With r2SCAN+rVV10, we obtain for SiH2I2 adsorbed on a full inhibitor layer of aniline (bound by aniline → C6H6N* + ½ H2; 2.7 per nm²) on bare W(110) (1.48 nm² cell) a smallest separation between an Si atom of the molecule and an C atom of an inhibitor of 3.44 Å, a height of the precursor Si atom above the topmost heavy atom of the undisturbed layer of 0.0 Å and a net molecular charge in the adsorbed state (Bader partitioning) of -0.02 e.